Calculated properties

## tetragonal Ga4InIrY (space group P4/mmm)
AM05+SOC results
density of states within about 0.2 eV of the Fermi level: 0.276 states/eV per atom

## trigonal ZrLu2N3 (space group P-3m1)
SOGGA11 results
density of states within about 0.4 eV of the Fermi level: 0.176 states/eV per atom

## orthorhombic ordered Mg0.5Zn0.5Te (space group Pmc21), -1.2% biaxial strain in the (100) plane
OFR2 results
volume: 29.9 Å³ per atom

## trigonal Sn4HfSe10 (space group P-3m1)
optB88-vdW results
remark: doubtful: it includes the strain energy of another functional's geometry
energy of formation: -0.55 eV per atom

## cubic Nb (space group Pm-3n)
PBEsol results
density of states within about 0.2 eV of the Fermi level: 1.427 states/eV per atom

## hexagonal Ca3BSbO3 (space group P63/mmc)
HSE06 results
calculated band gap: 2.90 eV

## BaCuAlSi2 (space group I-4m2), +1.6% uniaxial strain along [001]
N12-SX results
density of states within about 0.2 eV of the Fermi level: 0.151 states/eV per atom

## tetragonal GaAg2BS4 (space group I-4)
r²SCAN results
calculated band gap: 2.11 eV